Crystal, System, Theory, Remark, Oxygen-17 quadrupolar coupling C_Q [MHz], Electric field gradient asymmetry parameter
amorphous InGaZnO4, "O atom (bonded to 2 Ga and 1 Zn; 3.48 Å from the defect) at interstitial H (charge -1; as a hydroxyl; nearest metals Zn at 2.4 Å, Ga at 2.7 Å, In at 2.8 Å, In at 2.9 Å and Zn at 3.3 Å)", r2SCAN, "such values missed their lab check; a learned potential made the glass; metals trap two of the electrons, and in HSE06 such forms are almost never as stable as charge +1; includes a lasting rearrangement of the glass", 4.28, 0.18